Computed values

Task: estimate the DFT (r2SCAN) result for CaCsInO3 (Cmcm).
Answer: c-axis hole effective mass 0.94 mₑ and effective hole mass parallel to a 1.4 mₑ

Task: estimate the DFT (r2SCAN) result for MgAlIO6 (P-31c).
Answer: basal-plane hole effective mass 14 mₑ and c-axis hole effective mass 3.8 mₑ

Task: estimate the DFT (r2SCAN) result for stannite Cu2ZnGeS4 (I-42m).
Answer: basal-plane hole effective mass 0.76 mₑ and c-axis hole effective mass 0.84 mₑ

Q: What does r²SCAN+U give for NiSeO4 (Cmcm)?
A: The effective hole mass parallel to a is 1.2 mₑ, the effective mass of holes in the b direction is 3.0 mₑ and the c-axis hole effective mass is 4.7 mₑ.

Q: What does r²SCAN+rVV10 give for As2PtRb2S6 (P-3)?
A: The basal-plane hole effective mass is 1.5 mₑ and the c-axis hole effective mass is 3.0 mₑ.

Task: estimate the DFT (r2SCAN) result for BiIn3Na4O8 (R-3m).
Answer: basal-plane hole effective mass 1.8 mₑ and c-axis hole effective mass 34 mₑ

Q: What does r²SCAN+rVV10 give for Zn(HSeO3)2·2H2O (P2_1/c)?
A: The c-axis hole effective mass is 5.8 mₑ, the mh* normal to the bc plane is 11 mₑ and the effective mass of holes in the b direction is 13 mₑ.

Q: What does r²SCAN+U+rVV10 give for TlBiMn2Cl8 (P-1)?
A: The mh* along [110] is 1.2 mₑ, the hole effective mass at 16° from [1−1−1] is 13 mₑ and the hole effective mass at 15° from [1−11] is 13 mₑ.

Task: estimate the DFT (r2SCAN) result for La5S8Tl (I-4).
Answer: basal-plane hole effective mass 0.75 mₑ and c-axis hole effective mass 2.1 mₑ

Q: What does r²SCAN+rVV10 give for CsKTiSe3 (C2/m)?
A: The hole effective mass at 5° from the normal to the bc plane is 2.0 mₑ, the hole eff. mass (5° from c) is 4.0 mₑ and the effective mass of holes in the b direction is 18 mₑ.

Task: estimate the DFT (r2SCAN) result for Na3PuO4(OH)2 (Fdd2).
Answer: effective mass of holes in the b direction 13 mₑ and effective hole mass parallel to a 26 mₑ

Task: estimate the r²SCAN+U result for NbO24P6Ti3V2 (R3).
Answer: c-axis hole effective mass 46 mₑ

Task: estimate the r²SCAN+U result for Ca2O6TaW (R3).
Answer: basal-plane hole effective mass 2.2 mₑ and c-axis hole effective mass 37 mₑ

Q: What does DFT (r2SCAN) give for CaIn2O4 (Cmcm)?
A: The c-axis hole effective mass is 0.96 mₑ, the effective hole mass parallel to a is 7.0 mₑ and the effective mass of holes in the b direction is 12 mₑ.

Task: estimate the r²SCAN+rVV10 result for C9H15NO7 (Cc).
Answer: effective mass of holes at 17° to the ab-plane normal 4.4 mₑ, effective mass of holes in the b direction 7.7 mₑ and valence-band hole effective mass at an angle of 17° to a 21 mₑ

Q: What does DFT (r2SCAN) give for CeHfO8Sr4 (P2/m)?
A: The hole effective mass at 2° from [10−1] is 2.0 mₑ, the hole effective mass at 27° from [101] is 7.5 mₑ and the effective mass of holes in the b direction is 12 mₑ.

Q: What does r²SCAN+rVV10 give for As2BNaRb2 (C2/m)?
A: The effective mass of holes in the b direction is 0.86 mₑ, the hole effective mass at 6° from [101] is 2.9 mₑ and the hole effective mass at 6° from [10−1] is 11 mₑ.

Task: estimate the r²SCAN+rVV10 result for LaCmCl6 (P-6).
Answer: basal-plane hole effective mass 5.5 mₑ and c-axis hole effective mass 2.8 mₑ

Q: What does r²SCAN+rVV10 give for K2PtSeTe (Imm2)?
A: The effective hole mass parallel to a is 0.79 mₑ, the c-axis hole effective mass is 1.9 mₑ and the effective mass of holes in the b direction is 8.9 mₑ.

Q: What does r²SCAN+rVV10 give for BaBi2LaSe6 (P2_1/c)?
A: The hole effective mass at 19° from [10−1] is 0.26 mₑ, the hole effective mass at 33° from the normal to the bc plane is 2.0 mₑ and the effective mass of holes in the b direction is 8.1 mₑ.

Task: estimate the r²SCAN+rVV10 result for CsKSe3Si (C2/m).
Answer: hole effective mass at 13° from [101] 2.9 mₑ, effective mass of holes in the b direction 3.2 mₑ and hole effective mass at 9° from [10−1] 4.6 mₑ

Task: estimate the DFT (r2SCAN) result for H5Na3Zn (I4/mcm).
Answer: basal-plane hole effective mass 1.3 mₑ and c-axis hole effective mass 1.4 mₑ

Task: estimate the DFT (r2SCAN) result for Cs2HgPb (Cmcm).
Answer: effective hole mass parallel to a 0.63 mₑ, effective mass of holes in the b direction 2.1 mₑ and c-axis hole effective mass 2.6 mₑ

Task: estimate the DFT (r2SCAN) result for Ag2F4Rb (C2/c).
Answer: effective mass of holes in the b direction 12 mₑ, hole effective mass at 11° from the normal to the bc plane 18 mₑ and hole eff. mass (11° from c) 32 mₑ